Simulation summary

hybrid DFT (HSE06) predicts that monoclinic LiLaO2 (P21/c) has a calculated band gap of 5.2 eV.
r2SCAN+rVV10 gives monoclinic MgMnI5 (Cm) a density of 4.91 g/cm³, an energy above competing phases of 91 meV/atom, a cohesive energy of 2.57 eV/atom and a states at Fermi level of 0.59 per eV per atom.
r2SCAN+rVV10 predicts that cubic ordered Cs0.5K1.5Se (Pn-3m) has a magnetic moment of 0.0 μB per atom.
r2SCAN+rVV10 gives cubic LiCa3SiCl3 (Pm-3m) a magnetic moment of 0.0 μB per atom.
r2SCAN+U predicts that rhombohedral Ni2InSbO6 (R3) has a calculated least direct gap of 2.38 eV.
r2SCAN+D4 gives rhombohedral bismuth iodide a density-of-states mass of the electrons of 1.81 mₑ, an electrons' least distance to the next band, among the states near their edge of 0.10 eV, an electron mass in the lightest direction of 0.69 mₑ, an electron mass in the heaviest direction of 3.22 mₑ, an electrons' distance to the next band at their edge of 0.34 eV and a density-of-states mass of the holes of 7.41 mₑ.
DFT (r2SCAN) gives rhombohedral cadmium phosphorus triselenide (Cd2P2Se6) (R-3) an electronic permittivity by r2SCAN of 7.09.
r2SCAN+rVV10 gives tetragonal CaTe3 (P4/mmm) a volume of 32 Å³ per atom.
DFT (PBEsol) gives orthorhombic CsBi2F7 (Cmmm) a calculated band gap of 3.6 eV.
phonons alone in PBEsol, at 300 K gives CrB-type tantalum monoboride a mean free path of electrons at 300 K of 18.1 nm.
hybrid DFT (HSE06) predicts that hexagonal Ba6SnN2Te (P-6m2) has a calculated least direct gap of 0.85 eV.
optB86b-vdW gives Ge2Sb2Se5 (P-3m1) a formation energy of -0.2 eV per atom.
r2SCAN+rVV10 predicts that scacchite (manganese chloride) (R-3m) has an electron effective mass of 5.79 electron masses.
r2SCAN+rVV10 predicts that triclinic ThSe2Cl2 (P-1) has a magnetic moment of 0.0 μB per atom.
DFT (r2SCAN) gives PdZrSe2 (P3m1) (remark: without LO-TO splitting) a highest zone-center phonon of 219 cm⁻¹.
DFT (r2SCAN) predicts that NaSi3BO8 (P-1) has a density of 2.78 g/cm³, an energy above competing phases of 0 meV/atom and a cohesive energy of 6.25 eV/atom. As measured, it has a density of 2.78 g/cm³ (reedmergnerite, measured specific gravity).
DFT (r2SCAN) predicts that LaNi2Sb2 (I4/mmm) has a density of 8.05 g/cm³, an energy above competing phases of 45 meV/atom, a cohesive energy of 4.36 eV/atom and a states at Fermi level of 0.40 per eV per atom.
the Bethe-Salpeter equation (on r2SCAN's bands) gives triclinic Tl4(I2)(IO3)2I2 (P-1) a binding energy of the lowest singlet exciton by the Bethe-Salpeter equation of 0.878 eV, a separation of the lowest singlet from the first that isn't dark of 593 meV and a height of the lowest singlet exciton above the lowest triplet of 507.1 meV.
DFT (r2SCAN) gives orthorhombic NaCa2ScO4 (Fmm2) a formation energy of -3.1 eV per atom.
DFT (r2SCAN) predicts that T2 phase W5SiB2 has a spin polarisation of the current, negative for the minority spin of 0.0 %, a lowest plasma frequency of any direction of 4.92 eV, a highest plasma frequency of any direction of 5.21 eV, a resistivity times mean free path of 10.4 10⁻¹⁶ Ω m², a resistivity times mean free path, along the best axis of 9.6 10⁻¹⁶ Ω m² and a resistivity times mean free path, along the worst axis of 10.9 10⁻¹⁶ Ω m².
DFT (r2SCAN) predicts that cubic Ba2TiNbO6 (Fm-3m) has a magnetic moment of 0.0 μB per atom.
DFT (r2SCAN) gives hexagonal MnBe2 (P63/mmc) a calculated band gap of 0.0 eV.
r2SCAN+rVV10 gives rhombohedral TiSiN2F (R3m) (remark: the magnetic order is undecided) a magnetic moment of 0.1 μB per atom.
DFT (r2SCAN) predicts that tetragonal potassium magnesium chloride (KMgCl3) (P4/mbm) has a density of 2.33 g/cm³, an energy above competing phases of 13 meV/atom and a cohesive energy of 3.50 eV/atom. As measured, KMgCl3 (phase not stated) has a density of 2.2 g/cm³.
r2SCAN+D4 gives monoclinic tantalum oxide dichloride (TaOCl2) (C2/m) a formation energy of -2.2 eV per atom. In the lab, TaOCl2 (phase not stated) shows a formation enthalpy of -188 kcal/mol, or -2.038 eV/atom (298 K).
DFT (r2SCAN) gives orthorhombic LuPt2Si (Pnma) a spin polarisation of the current, negative for the minority spin of 0.0 %, a lowest plasma frequency of any direction of 2.50 eV, a highest plasma frequency of any direction of 3.45 eV, a resistivity times mean free path of 22.5 10⁻¹⁶ Ω m², a resistivity times mean free path, along the best axis of 18.6 10⁻¹⁶ Ω m² and a resistivity times mean free path, along the worst axis of 35.9 10⁻¹⁶ Ω m².
r2SCAN+rVV10, averaged at 300 K gives orthorhombic BaYCuTe3 (Cmcm) a mean hole mass of 0.48 mₑ.
DFT (r2SCAN) predicts that orthorhombic NaAlTe2 (Pna21) has a volume of 34 Å³ per atom.
r2SCAN, of the electrons alone, at long wavelengths predicts that monoclinic Cs2B2S3O13 (P21/c) has a birefringence of 0.009 and a refractive index of 1.546.
at 0 K, r2SCAN+rVV10 predicts that monoclinic NaGeNbO5 (Cc) has a largest clamped Pockels coefficient r of 32.81 pm/V, a largest clamped n³r of 276.8 pm/V and a clamped n³r over the permittivity along the field in the best direction of 10.47 pm/V.
hybrid DFT (HSE06) predicts that rhombohedral Ca2HfTiO6 (R3) has a calculated least direct gap of 5.06 eV and a calculated band gap with spin-orbit coupling of 4.98 eV.
r2SCAN+rVV10 predicts that tetragonal NaInTe2 (I-42d) has a density of 4.39 g/cm³, an energy above competing phases of 23 meV/atom and a cohesive energy of 2.90 eV/atom.